DFT results

NbRu$_{5}$Si$_{4}$(101) surface (#123), 8.6 Å thick by HSE06 => E$_{vac}$ − E$_{F}$ 4.01 eV
4Hb-TaSe$_{2}$ (#194), Si$_{Se}$ center (site 1 of 2), 1 out of 24 by r²SCAN+rVV10 => substitution energy E$_{sub}$ 2.45 eV
RuRh$_{7}$ (#225), V$_{Rh}$[0] center (next to 10 Rh and 2 Ru), 32-atom simulation cell by HSE06 => density of electronic states g(E) within roughly 0.4 eV on either side of the Fermi level 0.949 states/eV per atom
RbBeCl$_{3}$ (#12), H$_{i}$[0] center, 30-atom simulation cell by rev-vdW-DF2 (remark: doubtful: differences from other cells or methods may come from unequal k-meshes, smearings or other settings) => maximum site-projected spin moment 0.335 Bohr magnetons
NbW, thin (111)-oriented layer, about 7 Å thick, with molybdenum in place of the outermost niobium by PBEsol => E$_{vac}$ − E$_{F}$ 4.24 eV
RbNaZnS2 (C2/c) by r2SCAN => theoretical largest energy gap near the Fermi level 2.936 eV, theoretical E$_{gap}$ (HOMO-LUMO) 2.936 eV
Y$_{6}$SbTe$_{3}$S$_{2}$(010) surface (#12), 6.2 Å thick by PBEsol => E$_{vac}$ − E$_{F}$ 2.78 eV
Ti$_{4}$FePd$_{3}$ (#123) by EAM (force field) => elastic stiffness constant C$_{44}$ 63.50 GPa, VRH Poisson's ratio 0.371, v$_{L}$ (polycrystal) 4.815 km s⁻¹, polycrystalline shear wave velocity 2.178 km s⁻¹, Debye temperature Θ$_{D}$ from the average sound velocity 290.0 K
Sc2PdCu (P4/mmm), neutral Sc-on-Cu antisite, 32-atom cell by WC => density of electronic states g(E) within roughly 0.4 eV on either side of the Fermi level 0.877 states/eV per atom
Ru$_{3}$PtGeSi$_{3}$(110) surface (#99), 8.5 Å thick by MACE-MPA-0 (machine-learned potential) => specific surface energy 0.93 J/m²
Ti$_{2}$TaMoCo$_{12}$ (#42) by optPBE-vdW (remark: doubtful: it includes the strain energy of another functional's geometry) => heat of formation -0.15 eV per atom
Cr8Ru (I4/mmm), (110) surface, 18.1 Å film by LDA (remark: doubtful: it includes the strain energy of another functional's geometry) => specific surface energy 4.02 J/m²
Mg$_{4}$Ag$_{3}$Ge (#166), V$_{Ag}$[0] center (14-fold site), 32-atom simulation cell by HISS => density of electronic states g(E) within roughly 0.4 eV on either side of the Fermi level 0.234 states/eV per atom
Ir$_{2}$Rh$_{3}$NiPt (#2) by LDA => density of electronic states g(E) within roughly 0.4 eV on either side of the Fermi level 1.373 states/eV per atom
MoNi$_{2}$(11-20) surface (#191), 10.1 Å thick by r2SCAN => specific surface energy 2.89 J/m²
La$_{2}$PdSi$_{3}$ (#69), V$_{Pd}$[0] center, 24-atom host supercell, chemical potentials taken from the elemental phases by SevenNet-0 (machine-learned potential) => E$_{f}$ 1.86 eV